Relaxed structures from a DFT study of the etch step (*N)ZrF3 + HF(g) + H2O(g) → *NH + H2O(g) + ZrF4(g) (HF breaking the last Zr-N back bond, with H2O as the proton's relay; once the site has reacted with 2 HF; Zr in place of the reacting Si atom; the site also has a dative bond to *NH2) on β-Si3N4(0001) with 6.0 NH2 and 6.0 NH per nm²

They can include metastable forms, forms that only their symmetry keeps from distorting, and reference structures, such as a clean host or a free molecule. Many lattices were held, and may come from another functional. Learned potentials proposed many of the starting structures, and made any amorphous part.

A slab (4 F, 48 H, 68 N, 1 O, 44 Si and 1 Zr atoms), relaxed in r2SCAN+rVV10 with the first 60 atoms held:
166
Lattice="13.1581 0 0 -6.5791 11.3953 0 0 0 27.5" pbc="T T F"
H 10.907 0.976 6
H 6.859 1.361 6
H 1.971 1.461 6
H 4.328 4.775 6
H 0.28 5.159 6
H 8.55 5.26 6
H -2.251 8.573 6
H 6.859 8.958 6
H 1.971 9.058 6
H 4.546 1.866 6.36
H -0.657 2.727 6.36
H 9.269 3.005 6.359
H -2.033 5.664 6.36
H 5.922 6.525 6.36
H 2.689 6.803 6.359
H 4.546 9.463 6.36
H -0.657 10.323 6.36
H -3.89 10.602 6.359
N 8.772 0 7.197
Si 10.487 0.212 7.197
Si 7.731 1.379 7.197
Si 1.52 2.207 7.197
N -0.203 2.392 7.197
N 4.609 2.426 7.197
N 8.752 2.779 7.197
N 2.193 3.798 7.197
Si 3.908 4.011 7.197
Si 1.152 5.177 7.197
Si 8.099 6.006 7.197
N -1.97 6.225 7.197
N 6.376 6.191 7.197
N 2.173 6.577 7.197
N -4.386 7.597 7.197
Si -2.672 7.809 7.197
Si 7.731 8.975 7.197
Si 1.52 9.804 7.197
N -0.203 9.989 7.197
N 4.609 10.023 7.197
N -4.406 10.375 7.197
N 4.386 0 8.649
N 10.985 1.02 8.649
N 1.97 1.372 8.649
N 6.783 1.406 8.649
Si 5.059 1.591 8.649
Si -1.152 2.42 8.649
Si 9.251 3.586 8.649
N -2.193 3.799 8.649
N 4.406 4.818 8.649
N 0.203 5.205 8.649
N 8.549 5.171 8.649
Si -1.52 5.389 8.649
Si 5.427 6.218 8.649
Si 2.672 7.384 8.649
N 4.386 7.597 8.649
N -2.173 8.617 8.649
N 1.97 8.969 8.649
N 6.782 9.003 8.649
Si 5.059 9.188 8.649
Si -1.152 10.017 8.649
Si -3.908 11.183 8.649
N 8.774 0.004 10.122
Si 10.491 0.198 10.096
Si 7.737 1.394 10.103
Si 1.513 2.211 10.087
N -0.219 2.401 10.094
N 4.636 2.414 10.098
N 8.76 2.795 10.099
N 2.198 3.8 10.148
Si 3.923 3.993 10.107
Si 1.163 5.185 10.104
Si 8.085 6.006 10.106
N -1.942 6.219 10.096
N 6.359 6.192 10.09
N 2.171 6.597 10.1
N -4.383 7.592 10.121
Si -2.664 7.799 10.104
Si 7.741 8.978 10.102
Si 1.505 9.81 10.099
N -0.218 9.983 10.096
N 4.624 10.015 10.097
N -4.389 10.37 10.094
N 2.032 1.343 11.449
Si -1.202 2.426 11.523
Si 5.41 6.217 11.545
N 10.99 1.005 11.56
N 6.803 1.416 11.561
Si 5.081 1.568 11.559
Si 9.235 3.619 11.557
N -2.197 3.813 11.613
N 4.4 4.811 11.56
N 0.229 5.178 11.58
N 8.531 5.19 11.565
Si -1.499 5.389 11.552
Si 2.667 7.422 11.551
N 4.382 7.609 11.638
N -2.162 8.585 11.565
N 1.959 8.99 11.553
N 6.805 9.019 11.559
Si 5.091 9.188 11.558
Si -1.151 9.984 11.568
Si -3.892 11.17 11.555
N -2.175 11.37 11.663
H 2.339 1.971 12.19
H 0.675 2.858 12.79
N -0.189 2.327 12.947
N 4.552 2.437 12.925
N 8.777 2.719 12.931
N -2.019 6.232 12.946
N 6.407 6.229 12.912
N 4.592 10.062 12.946
Si 10.458 0.213 13.002
H 0.175 1.372 12.954
Si 7.725 1.378 13.031
Si 3.976 4.036 13.048
Si 1.174 5.196 13.035
Si 8.089 6.026 13.043
N 2.165 6.573 12.952
Si -2.679 7.817 13.036
Si 7.726 8.966 13.039
Si 1.541 9.805 13.026
N -0.15 9.987 12.952
N -4.464 10.387 12.976
N 8.766 0.006 13.155
N -4.377 7.606 13.151
N 2.256 3.882 13.286
H -2.355 5.555 13.63
H 2.942 6.506 13.614
H 6.039 6.844 13.637
H 4.17 9.423 13.625
H -0.507 10.647 13.644
H 4.187 1.848 13.675
H 9.346 2.982 13.734
H -3.758 10.411 13.714
H 2.127 3.331 14.136
N 6.755 1.305 14.445
N 0.15 5.034 14.443
H -0.625 5.691 14.442
N -2.246 8.7 14.442
N 6.741 8.84 14.441
N 2.145 9.013 14.436
N 11.026 0.955 14.511
N 4.447 4.903 14.461
N 8.345 5.242 14.541
H 0.81 0.345 14.645
H 6.04 1.995 14.622
H 7.929 4.322 14.62
H 5.427 5.08 14.633
H 1.841 8.069 14.622
H -1.274 8.902 14.624
H 6.068 9.551 14.674
F 10.883 3.76 14.761
H 10.251 1.339 15.048
H 9.246 5.212 14.998
H 11.404 0.219 15.107
O 0.771 1.12 15.222
H 7.215 1.02 15.299
H 2.099 1.457 15.342
F 3.087 1.741 15.278
Zr -0.609 2.725 15.258
H 3.994 4.561 15.302
H 0.692 5.154 15.297
H 7.181 8.447 15.263
H -2.747 8.458 15.286
H 2.119 9.576 15.276
F 0.767 3.483 16.434
F 11.547 2.134 16.812

A slab (4 F, 48 H, 68 N, 1 O, 44 Si and 1 Zr atoms), relaxed in r2SCAN+rVV10 with the first 60 atoms held:
166
Lattice="13.1581 0 0 -6.5791 11.3953 0 0 0 27.5" pbc="T T F"
H 10.907 0.976 6
H 6.859 1.361 6
H 1.971 1.461 6
H 4.328 4.775 6
H 0.28 5.159 6
H 8.55 5.26 6
H -2.251 8.573 6
H 6.859 8.958 6
H 1.971 9.058 6
H 4.546 1.866 6.36
H -0.657 2.727 6.36
H 9.269 3.005 6.359
H -2.033 5.664 6.36
H 5.922 6.525 6.36
H 2.689 6.803 6.359
H 4.546 9.463 6.36
H -0.657 10.323 6.36
H -3.89 10.602 6.359
N 8.772 0 7.197
Si 10.487 0.212 7.197
Si 7.731 1.379 7.197
Si 1.52 2.207 7.197
N -0.203 2.392 7.197
N 4.609 2.426 7.197
N 8.752 2.779 7.197
N 2.193 3.798 7.197
Si 3.908 4.011 7.197
Si 1.152 5.177 7.197
Si 8.099 6.006 7.197
N -1.97 6.225 7.197
N 6.376 6.191 7.197
N 2.173 6.577 7.197
N -4.386 7.597 7.197
Si -2.672 7.809 7.197
Si 7.731 8.975 7.197
Si 1.52 9.804 7.197
N -0.203 9.989 7.197
N 4.609 10.023 7.197
N -4.406 10.375 7.197
N 4.386 0 8.649
N 10.985 1.02 8.649
N 1.97 1.372 8.649
N 6.783 1.406 8.649
Si 5.059 1.591 8.649
Si -1.152 2.42 8.649
Si 9.251 3.586 8.649
N -2.193 3.799 8.649
N 4.406 4.818 8.649
N 0.203 5.205 8.649
N 8.549 5.171 8.649
Si -1.52 5.389 8.649
Si 5.427 6.218 8.649
Si 2.672 7.384 8.649
N 4.386 7.597 8.649
N -2.173 8.617 8.649
N 1.97 8.969 8.649
N 6.782 9.003 8.649
Si 5.059 9.188 8.649
Si -1.152 10.017 8.649
Si -3.908 11.183 8.649
N 8.774 0.006 10.125
Si 10.491 0.197 10.098
Si 7.737 1.397 10.104
Si 1.516 2.213 10.085
N -0.217 2.398 10.093
N 4.641 2.42 10.095
N 8.763 2.797 10.101
N 2.197 3.803 10.148
Si 3.922 3.993 10.107
Si 1.161 5.186 10.105
Si 8.087 6.006 10.108
N -1.945 6.216 10.095
N 6.358 6.19 10.092
N 2.167 6.599 10.101
N -4.384 7.592 10.124
Si -2.664 7.799 10.107
Si 7.739 8.978 10.104
Si 1.504 9.812 10.097
N -0.217 9.982 10.095
N 4.622 10.013 10.097
N -4.389 10.368 10.089
N 2.051 1.351 11.439
Si -1.192 2.419 11.525
Si 5.406 6.216 11.544
Si -3.883 11.173 11.543
N 10.994 1 11.566
N 6.806 1.428 11.562
Si 5.082 1.573 11.557
Si 9.238 3.619 11.561
N -2.191 3.805 11.622
N 4.392 4.813 11.562
N 0.227 5.177 11.58
N 8.535 5.192 11.569
Si -1.503 5.387 11.553
Si 2.659 7.424 11.551
N 4.376 7.607 11.643
N -2.16 8.582 11.566
N 1.956 8.993 11.554
N 6.8 9.014 11.562
Si 5.088 9.185 11.558
Si -1.155 9.984 11.567
N -2.167 11.375 11.648
H 2.351 1.968 12.191
H 0.698 2.837 12.787
N -0.163 2.298 12.937
N 4.542 2.434 12.924
N 8.779 2.723 12.939
N -2.03 6.232 12.938
N 6.411 6.222 12.907
N -4.459 10.382 12.936
Si 10.456 0.213 13.008
H 0.204 1.342 12.953
Si 7.722 1.383 13.034
Si 3.969 4.032 13.047
Si 1.163 5.2 13.039
Si 8.096 6.036 13.045
N 2.152 6.58 12.954
Si -2.68 7.824 13.049
Si 7.733 8.984 13.044
Si 1.532 9.811 13.023
N -0.156 9.991 12.953
N 4.566 10.047 12.952
N 8.763 0.009 13.161
N -4.381 7.615 13.164
N 2.252 3.891 13.305
H 4.119 1.825 13.632
H -2.377 5.564 13.625
H 2.929 6.516 13.615
H 4.061 9.413 13.581
H -0.516 10.658 13.636
H 9.378 2.964 13.729
H 5.992 6.73 13.678
H -3.925 10.64 13.763
H 2.108 3.387 14.183
N 6.738 1.307 14.432
N 0.128 5.037 14.442
H -0.649 5.693 14.434
N 2.144 9.017 14.433
N 11.016 0.95 14.529
N 4.461 4.892 14.462
N 8.369 5.259 14.542
N -2.216 8.627 14.473
N 6.815 9.014 14.494
H 5.869 9.356 14.514
H 5.989 1.965 14.588
H 8.083 4.293 14.627
H 1.824 8.077 14.62
H 5.45 4.974 14.664
H -1.28 8.938 14.665
F 10.913 3.688 14.791
H 0.482 0.019 14.914
F 2.988 1.165 14.909
H 10.24 1.377 15.032
H 11.332 0.196 15.139
H 1.942 1.065 15.102
H 9.211 5.402 15.081
O 0.656 0.921 15.216
Zr -0.554 2.668 15.225
H 7.017 8.342 15.219
H 7.147 0.979 15.295
H 3.963 4.599 15.296
H 0.673 5.166 15.292
H -2.848 8.703 15.252
H 2.111 9.583 15.272
F 1.078 3.323 16.129
F 11.713 2.19 16.874

A slab (4 F, 48 H, 68 N, 1 O, 44 Si and 1 Zr atoms), relaxed in r2SCAN+rVV10 with the first 60 atoms held:
166
Lattice="13.1581 0 0 -6.5791 11.3953 0 0 0 27.5" pbc="T T F"
H 10.907 0.976 6
H 6.859 1.361 6
H 1.971 1.461 6
H 4.328 4.775 6
H 0.28 5.159 6
H 8.55 5.26 6
H -2.251 8.573 6
H 6.859 8.958 6
H 1.971 9.058 6
H 4.546 1.866 6.36
H -0.657 2.727 6.36
H 9.269 3.005 6.359
H -2.033 5.664 6.36
H 5.922 6.525 6.36
H 2.689 6.803 6.359
H 4.546 9.463 6.36
H -0.657 10.323 6.36
H -3.89 10.602 6.359
N 8.772 0 7.197
Si 10.487 0.212 7.197
Si 7.731 1.379 7.197
Si 1.52 2.207 7.197
N -0.203 2.392 7.197
N 4.609 2.426 7.197
N 8.752 2.779 7.197
N 2.193 3.798 7.197
Si 3.908 4.011 7.197
Si 1.152 5.177 7.197
Si 8.099 6.006 7.197
N -1.97 6.225 7.197
N 6.376 6.191 7.197
N 2.173 6.577 7.197
N -4.386 7.597 7.197
Si -2.672 7.809 7.197
Si 7.731 8.975 7.197
Si 1.52 9.804 7.197
N -0.203 9.989 7.197
N 4.609 10.023 7.197
N -4.406 10.375 7.197
N 4.386 0 8.649
N 10.985 1.02 8.649
N 1.97 1.372 8.649
N 6.783 1.406 8.649
Si 5.059 1.591 8.649
Si -1.152 2.42 8.649
Si 9.251 3.586 8.649
N -2.193 3.799 8.649
N 4.406 4.818 8.649
N 0.203 5.205 8.649
N 8.549 5.171 8.649
Si -1.52 5.389 8.649
Si 5.427 6.218 8.649
Si 2.672 7.384 8.649
N 4.386 7.597 8.649
N -2.173 8.617 8.649
N 1.97 8.969 8.649
N 6.782 9.003 8.649
Si 5.059 9.188 8.649
Si -1.152 10.017 8.649
Si -3.908 11.183 8.649
N 8.778 0.008 10.125
Si 10.497 0.202 10.103
Si 7.74 1.395 10.1
Si 1.506 2.205 10.093
N -0.223 2.394 10.11
N 4.634 2.417 10.096
N 8.76 2.796 10.097
N 2.194 3.795 10.146
Si 3.914 3.992 10.104
Si 1.16 5.182 10.104
Si 8.089 6.004 10.108
N -1.949 6.213 10.096
N 6.359 6.188 10.089
N 2.169 6.595 10.097
N -4.384 7.592 10.124
Si -2.663 7.795 10.103
Si 7.74 8.979 10.1
Si 1.507 9.816 10.095
N -0.216 9.985 10.094
N 4.623 10.015 10.096
N -4.387 10.368 10.085
N 2.025 1.333 11.453
Si 5.082 1.566 11.547
Si 5.399 6.214 11.533
Si 2.661 7.428 11.541
N 1.956 8.996 11.549
Si -3.887 11.164 11.544
N 10.997 0.994 11.575
N 6.801 1.414 11.555
Si -1.18 2.408 11.569
Si 9.241 3.613 11.558
N -2.191 3.798 11.617
N 4.389 4.807 11.56
N 0.226 5.182 11.575
N 8.535 5.186 11.567
Si -1.502 5.378 11.552
N 4.377 7.608 11.63
N -2.154 8.578 11.562
N 6.801 9.021 11.559
Si 5.085 9.188 11.557
Si -1.151 9.981 11.563
N -2.169 11.372 11.656
H 2.296 1.957 12.209
N 4.546 2.439 12.919
N 8.756 2.725 12.93
H 0.662 2.834 12.902
N -2.019 6.224 12.941
N 6.404 6.227 12.891
N 2.159 6.59 12.941
N -4.4 10.324 12.933
Si 10.456 0.215 13.023
Si 7.723 1.376 13.021
N -0.222 2.339 13.05
Si 3.953 4.037 13.046
Si 1.165 5.214 13.031
Si 8.083 6.017 13.043
Si -2.674 7.806 13.03
Si 7.746 8.952 13.022
Si 1.535 9.805 13.022
N -0.155 9.984 12.952
N 4.562 10.041 12.953
N 8.759 0.004 13.166
H 0.101 1.379 13.212
N -4.372 7.587 13.156
N 2.249 3.905 13.294
H -2.342 5.552 13.638
H 2.926 6.546 13.612
H 4.06 9.41 13.586
H -0.521 10.634 13.647
H 4.275 1.813 13.671
H 9.377 2.934 13.713
H 5.958 6.664 13.687
H -3.703 10.346 13.676
H 2.028 3.382 14.149
N 6.731 1.316 14.432
N 0.154 5.1 14.442
N -2.235 8.682 14.447
N 2.137 9.007 14.433
N 10.982 0.993 14.513
N 4.481 4.871 14.464
H -0.592 5.786 14.483
N 6.841 8.973 14.498
H 5.87 9.251 14.478
H 6.128 2.102 14.628
H 7.995 4.285 14.589
N 8.279 5.257 14.563
H 1.805 8.074 14.63
H -1.254 8.849 14.619
F 10.684 3.838 14.657
H 5.467 4.937 14.681
H 11.709 0.428 14.964
H 9.16 5.319 15.056
H 7.003 8.202 15.132
H -5.956 10.709 15.082
O 0.478 0.284 15.157
H 10.215 1.03 15.179
H 7.197 1.007 15.275
H 3.948 4.656 15.299
H 0.687 5.175 15.306
H -2.704 8.374 15.29
H 2.141 9.578 15.269
Zr -0.838 2.939 15.376
F 1.165 2.765 15.592
H 1.125 0.654 15.766
F -0.874 4.356 16.72
F 11.811 1.779 16.85
